Simulation summary

diamond cubic Si (Fd-3m), Te on Si's site next to interstitial F, charge 0, spin 1/2, about C3v symmetry, nucleus: Te with 4 Si at 2.61 to 2.90 Å, part of the defect, 2.61 Å from the atom with the most spin
functional: DD-PBE0 on HSE06 geometries
remark: the cell is far too small for this state; sensitive to the k-mesh
integrated spin magnetization in the atom's Voronoi volume: 0.033 electrons

monoclinic HfO2, nitrogen atom occupying an oxygen lattice site complexed with a tantalum atom occupying a hafnium lattice site, charge -1, spin 1/2, on the O site with 4 Hf at a mean 2.20 Å, about C1 symmetry, nucleus: Ta with 6 O at 2.05 to 2.24 Å and 1 N at 2.12 Å, part of the defect and with the most spin
functional: PBEsol on HSE06 geometries
integrated spin magnetization in the atom's Voronoi volume: 0.502 electrons

3C-CSi (F-43m, cubic), iron atom occupying a silicon lattice site, 3C polytype, charge +2, spin 1, about Td symmetry, nucleus: Si with 4 C at 1.87 to 1.92 Å, 3.11 Å from the atom with the most spin, mean of 12 alike
functional: DD-PBE0 on HSE06 geometries
remark: may be spin-contaminated
integrated spin magnetization in the atom's Voronoi volume: 0.012 electrons

hexagonal La2O3 (P-3m1, trigonal), fluorine atom occupying an oxygen lattice site complexed with a vacancy on the lanthanum sublattice, charge -3, spin 1/2, on the O site with 4 La at a mean 2.39 Å, about Cs symmetry, nucleus: La with 7 O at 2.32 to 2.72 Å, 6.75 Å from the atom with the most spin
functional: HSE06
integrated spin magnetization in the atom's Voronoi volume: 0.005 electrons
d-orbital spin population in the atom's PAW sphere: 0.003 electrons
f-orbital spin population in the atom's PAW sphere: 0.001 electrons